Within r²SCAN, CaRh2AlSi [I4mm] (at 5 GPa) is found to have a lowest zone-centre optic mode frequency (negative when imaginary) of 174.4 1/cm.

Nb3Ge2Sn [P3m1] was studied in r²SCAN, where its E_form equals 0.44 eV atom⁻¹.

V2FeW [P4/mmm] was studied in OFR2, where its cell volume per atom equals 12.9 Å³ per atom.

Within PBEsol, CaCdSi [Cmcm] is found to have a cell volume per atom of 22.4 Å³ per atom.